Simulation summary

- 2H-tungsten diselenide, substitutional phosphorus on the selenium site (PSe), 2H, expt. lattice, q = -1, defect point group C_3v: RPBE ⟨d(P–W)⟩ over 3 W neighbors of the defect P 2.451 angstrom
- diffusion of P along the coincidence interface between Cu(111) and N-terminated TiN(111), 4:3 surface unit cells, twist angle 30°, in-plane strain in TiN of -2.4% and -2.4%: GGA-PBEsol (remark: the same calculation in r2SCAN missed its lab check; an idealized interface) P_Cu–V_Cu pair migration barrier along [-101] 1.79 eV, P_Cu–V_Cu pair migration barrier along [1-21] 1.79 eV, diffusion barrier of the P interstitial or interstitialcy along [-101] 0.72 eV, diffusion barrier of the P interstitial or interstitialcy along [1-21] 0.72 eV